Simulation summary

Q: What does r²SCAN give for a vacancy of O in InGaZnO4 (space group P2/m) (Ga and Zn ordered in rows, charge +2, on the O site with 1 Ga at 1.94 Å and 3 In at 2.21 to 2.23 Å, atom: Ga with 4 O at 1.83 to 1.89 Å, 5.1 Å from the defect)?
A: The ground-state q_Bader(Ga) is 1.89 e and the Δq_Bader(Ga) relative to the pristine bulk is -0.04 e.

Q: What does r²SCAN (VASP) give for Ga substituting for In at an intrinsic stacking fault (ISF) on (111) in InP (space group F-43m, no. 216) (defect charge of 0)?
A: The QTAIM charge of Ga in the site adjacent to the fault plane is 0.9 e, the d_min(Ga–P) at the site closest to the fault plane is 2.407 Å, the off-site shift Δr(Ga) at the site closest to the fault is 0.00 Å, the net atomic charge of Ga from Bader analysis, far from the fault is 0.9 e, the shortest Ga–P bond length far from the fault is 2.407 Å and the off-center displacement of Ga far from the fault is 0.01 Å.

Task: estimate the r²SCAN result for gallium interstitial in amorphous Si3N4 (charge state 0, averaged over the lowest-energy site in each cell) (remark: a learned potential made the glass; the guest binds to a flaw of the glass in some cells; charge or spin leaves the guest in some cells).
Answer: net Bader charge of Ga 0.98 e and total magnetisation 1 μ_B

Task: estimate the r²SCAN result for the complex formed by a H interstitial defect and an As vacancy defect (H_{i}–v_{As}) in GaAs (charge 0, atom: Ga with 3 As at 2.49 to 2.69 Å and 1 Ga at 2.79 Å, 2.0 Å from the defect) (remark: the vacancy's electrons may be shared out unevenly).
Answer: ground-state q_Bader(Ga) 0.49 e and Δq_Bader(Ga) relative to the pristine bulk -0.18 e

Q: What does r²SCAN give for an excess Ga atom dissolved in P-doped SiO2 glass with P:Si of 1:8 (charge state +2, averaged over the lowest-energy site in each cell) (remark: the glass is a bond-switching model)?
A: The net Bader charge of Ga is 1.47 e and the total magnetisation is 1 μ_B.

Q: What does r²SCAN give for the complex formed by a Sn atom occupying a Zn lattice site and a Ga atom occupying a Zn lattice site (SnZn–GaZn) in ZnO (charge +1, atom: Ga with 4 O at 1.84 to 1.87 Å, part of the defect)?
A: The ground-state q_Bader(Ga) is 1.85 e.

Task: estimate the r²SCAN result for a Li interstitial defect (Li_{i}) in beta-Ga2O3 (charge +1, atom: Ga with 6 O at 1.88 to 2.13 Å and 1 Li at 2.30 Å, 2.3 Å from the defect).
Answer: ground-state q_Bader(Ga) 1.97 e and Δq_Bader(Ga) relative to the pristine bulk -0.03 e

Q: What does r²SCAN on r²SCAN+rVV10 geometries give for a Ga atom (bonded to 3 C, and to Si of the surface) of intact adsorbed GaMe3 on p(2×2) asymmetric-dimer reconstruction of clean Si(100) (coverage 0.85 × 10¹⁴ cm⁻²) (remark: at best metastable, as a reacted form is lower)?
A: The Bader atomic charge q(Ga) in the electronic ground state is 1.15 e, the final-state partial charge on Ga from Bader analysis, including the charge of the core hole is 1.32 e and the screening electrons gained by the adsorbate with the core hole (Bader count, which overstates charge transfer) is 0.37.

Task: estimate the r²SCAN result for the complex formed by a H interstitial defect and an As vacancy defect (H_{i}–v_{As}) in CuAu-I ordered GaInAs2 (space group P-4m2, no. 115) (alternating In and Ga (001) planes (real alloy largely random), charge state 0) (remark: the vacancy's electrons may be shared out unevenly).
Answer: net atomic charge from Bader analysis for one Ga atom 2.1 Å from the center of the defect 0.73 e, avg. Bader charge (2 In sites, 2.4 Å from defect center) 0.55 e, net atomic charge from Bader analysis for one Ga atom 3.3 Å from the center of the defect 0.61 e, avg. Bader charge (2 As sites, 3.7 Å from defect center) -0.70 e, net atomic charge from Bader analysis for one As atom 3.8 Å from the center of the defect -0.70 e and avg. Bader charge (2 As sites, 3.9 Å from defect center) -0.67 e

Task: estimate the r²SCAN result for a N vacancy defect (VN) in GaN (charge +1, atom: Ga with 3 N at 1.93 to 1.94 Å, 1.9 Å from the defect) (remark: the vacancy's electrons may be shared out unevenly).
Answer: ground-state q_Bader(Ga) 1.25 e and Δq_Bader(Ga) relative to the pristine bulk -0.36 e

Q: What does r²SCAN give for Ga substituting for Re at the I2 intrinsic stacking fault on (0001) in Re (space group P63/mmc, no. 194)?
A: The QTAIM charge of Ga in the site adjacent to the fault plane is 0.24 e, the dNN(Ga), site closest to fault plane is 2.775 Å, the net atomic charge of Ga from Bader analysis, far from the fault is 0.16 e, the nearest-neighbor distance of Ga far from the fault is 2.751 Å and the relaxation volume at a bulk-like site far from the fault plane is -0.3 Å3.

Q: What does r²SCAN on r²SCAN+rVV10 geometries give for a Ga atom (bonded to 3 C, and to 3 Ru of the surface) of intact adsorbed GaEt3 on bare Ru(0001) (coverage 0.99 per nm²) (remark: at best metastable, as a reacted form is lower)?
A: The Bader atomic charge q(Ga) in the electronic ground state is 1.02 e, the final-state partial charge on Ga from Bader analysis, including the charge of the core hole is 1.11 e and the screening electrons gained by the adsorbate with the core hole (Bader count, which overstates charge transfer) is 0.77.